Simulation summary

Al$_{2}$AsSb (C222) by DFT (PBEsol) => a 5.930 Å, cell length b 17.71 Å, lattice parameter c 5.924 Å